DFT results

Calculations on the reaction SiHOC(CH3)(CHC(CH3)(O))* → acac* + SiH* on Ir(100) (acac: acetylacetonate) with rev-vdW-DF2 (remark: this method missed its lab check) yield a transition-state energy relative to the adsorbed reactant of 0.28 eV.
With optB88-vdW//rev-vdW-DF2, we obtain for the Mo–(CH₃)₃CN bond scission step Mo((CH₃)₃CN)2(N(CH₃)₂)2* → Mo((CH₃)₃CN)(N(CH₃)₂)2* + (CH₃)₃CN* on an Mo(110) surface carrying 14.3 Zn atoms nm⁻² (supercell area of 1.75 nm²) (remark: the same calculation in rev-vdW-DF2 missed its lab check on clean surfaces' barriers) a transition-state energy relative to the adsorbed reactant of 2.09 eV and a transition-state energy relative to the gas-phase reactant of 0.66 eV.
With optB88-vdW//rev-vdW-DF2, we obtain for CH₃CHNCH₃* dissociation to CH₃CNCH₃* + H* on the CoSi₂(110) surface exposing both Co and Si (remark: the same calculation in rev-vdW-DF2 missed its lab check) a transition-state energy relative to the adsorbed reactant of 0.38 eV and a transition-state energy relative to the gas-phase reactant of -1.36 eV.
Calculations on the dissociation of adsorbed CH₂C(O)O into adsorbed CHC(O)O and H on Pt(111) with optB88-vdW//rev-vdW-DF2 (remark: the same calculation in rev-vdW-DF2 missed its lab check) yield a transition-state energy relative to the adsorbed reactant of 0.69 eV.
Calculations on CH₃CCH₃* → CH₃CCH₂* + H* on the Al-terminated NiAl(100) surface with optB88-vdW//rev-vdW-DF2 (remark: the same calculation in rev-vdW-DF2 missed its lab check) yield a transition-state energy relative to the adsorbed reactant of 0.96 eV.
Calculations on dissociation of adsorbed Si(CH₃)₂(CHCH₂) into adsorbed Si(CH₃)₂ and CH₂CH on Al/Cu-terminated η2-CuAl(001) (axis setting b < c < a) with rev-vdW-DF2 (remark: this method missed its lab check) yield a transition-state energy relative to the adsorbed reactant of 1.63 eV.
With rev-vdW-DF2, we obtain for Al(CH₃)ClI* → Al(CH₃)I* + Cl* on the Al-terminated D0₂₃ ZrAl₃(110) surface (remark: this method missed its lab check) a transition-state energy relative to the adsorbed reactant of 0.11 eV and a transition-state energy relative to the gas-phase reactant of -1.90 eV.
Calculations on the reaction SiH2I2* → SiHI2* + H* on Si-terminated NbSi2(10-12) precovered with 7.8 CH3 per nm² (1.53 nm² cell) with rev-vdW-DF2 (remark: this method missed its lab check on clean surfaces' barriers; the surface itself rearranges; an adsorbed state may be short-lived; it may split as it lands; the layer rearranges into a higher form than its reference, and a lower one may exist; may include a further rebuilding of the surface) yield a transition-state energy relative to the adsorbed reactant of 1.08 eV.
With rev-vdW-DF2, we obtain for the splitting of surface-bound Si₂Cl₆ into surface-bound SiCl₂SiCl₃ and Cl on the Co/Si-terminated (100) face of CoSi already carrying 20.5 adsorbed cobalt atoms per square nanometer (supercell area of 1.17 nm²) (remark: this method missed its lab check on clean surfaces' barriers; it may split as it lands; further bonds break past the saddle) a transition-state energy relative to the adsorbed reactant of 0.12 eV.
With rev-vdW-DF2, we obtain for scission of surface-bound Ru(CO)₄ into surface-bound Ru(CO)₃ and CO on Ru(0001) predosed with O to 5.9 atoms/nm² (supercell area of 1.02 nm²) (remark: this method missed its lab check on clean surfaces' barriers; the layer rearranges into a higher form than its reference, and a lower one may exist) a transition-state energy relative to the adsorbed reactant of 0.16 eV and a transition-state energy relative to the gas-phase reactant of -2.89 eV.
With RPBE//rev-vdW-DF2, we obtain for C–SiI₃ bond scission in cyclo[CH(SiI₃)CHCHCHCH]* giving (Cp)* + SiI₃* on Si/Ti-terminated C54-TiSi₂(131) (lattice axes a < b < c) (remark: it probably has a faster way to split) a transition-state energy relative to the adsorbed reactant of 0.02 eV and a transition-state energy relative to the gas-phase reactant of -0.47 eV.
Calculations on bond cleavage in SiF₄* forming SiF₃* + F* on Si-terminated tetragonal WSi₂(112) after preadsorption of 9.6 F atoms nm⁻² (supercell area of 1.24 nm²) with rev-vdW-DF2 (remark: this method missed its lab check on clean surfaces' barriers; the surface itself rearranges; may include a further rebuilding of the surface) yield a transition-state energy relative to the adsorbed reactant of 2.29 eV, a transition-state energy relative to the gas-phase reactant of 1.98 eV and a change in transition-state energy from the clean surface, with both energies relative to the gas of 1.30 eV.